compound	theory	remark	Ed on the upper terrace (hop mechanism) [eV]	diffusion barrier for hopping along the lower step edge [eV]	step-descent barrier by hopping, from the upper step edge [eV]	Schwoebel barrier for hopping over the step edge (descent saddle less terrace saddle) [eV]	Eex for descent of the step (from the upper edge) [eV]	Ehrlich–Schwoebel barrier for exchange (step-descent saddle energy minus terrace saddle energy) [eV]
lone Mn adatom on stepped Au(111) at the B step (triangular microfacet)	r2SCAN+rVV10	this method missed its lab check on barriers; the adatom is metastable, as it's lower once it enters or rearranges the surface	0.069	0.259	0.343	0.263	0.027	-0.052